Simulation summary

TaNb₂Pd₈ (C2/m) was studied in r²SCAN, where its quadrupole coupling size (Nb) equals 14.7 MHz and its highest NQR line (Nb) equals 2.44 MHz. La₂Co₂AlC (Immm) was studied in r²SCAN, where its quadrupole coupling size (Co) equals 41.4 MHz, its highest NQR line (Co) equals 8.20 MHz, its field gradient Vzz (Al) equals -4.05 ×10²¹ V/m², its field gradient's asymmetry (Al) equals 0.48, its quadrupole coupling size (Al) equals 14.3 MHz and its highest NQR line (Al) equals 4.13 MHz. La₂Pd₄CuP₃ (P4̄m2) was studied in r²SCAN, where its quadrupole coupling size (Cu) equals 19.2 MHz and its highest NQR line (Cu) equals 9.59 MHz. Within r²SCAN, Ca₂ScRh₅Ge₂ (P4/mbm) is found to have a quadrupole coupling size (Sc) of 1.37 MHz, a highest NQR line (Sc) of 0.294 MHz, a field gradient Vzz (Ge) of -1.72 ×10²¹ V/m², a field gradient's asymmetry (Ge) of 0.08, a quadrupole coupling size (Ge) of 8.14 MHz and a highest NQR line (Ge) of 1.36 MHz. Within r2SCAN+rVV10, C5H12ClGaO (P21/c) is found to have a quadrupole coupling size (O) of 8.60 MHz, a highest NQR line (O) of 2.28 MHz, a field gradient Vzz (Cl) of 14.8 ×10²¹ V/m², a field gradient's asymmetry (Cl) of 0.13, a quadrupole coupling size (Cl) of 29.2 MHz and a highest NQR line (Cl) of 14.6 MHz. Within r2SCAN+rVV10, Ga₂Nb₃S₆ (R32) is found to have a quadrupole coupling size (S) of 4.74 MHz and a highest NQR line (S) of 2.49 MHz. Y₃Mg₂Ir₃Zn (Amm2) was studied in r²SCAN, where its quadrupole coupling size (Zn) equals 7.20 MHz and its highest NQR line (Zn) equals 2.01 MHz. HgInCl (I4/mmm) was studied in r2SCAN+rVV10, where its quadrupole coupling size (Cl) equals 0.473 MHz and its highest NQR line (Cl) equals 0.236 MHz.